Computed values

ferroelectric o-phase (Pca21) Hf0.5Zr0.5O2 (001) layer between two grounded N-terminated TiN (111) contacts, 8 cation planes thick, ordered alloy, rock-salt TiN strained to fit the film, abrupt single-domain model, polarization counted from cubic fluorite, with 1 O added for each outermost cation at its top interface, polarized away from the top interface, at the interface that the polarization points toward; r2SCAN+rVV10 (remark: not checked against measurements; an electrode reconstructed; the film reconstructed here); number of contacts per unit area between film Zr and electrode N atoms 7.6 per nm²; shortest contact distance between film Zr and electrode N atoms 2.32 Å; mean interfacial bond length between film Zr and electrode N 2.65 Å; number of contacts per unit area between film Zr and electrode Ti atoms 11.4 per nm²; shortest contact distance between film Zr and electrode Ti atoms 3.12 Å; mean interfacial bond length between film Zr and electrode Ti 3.55 Å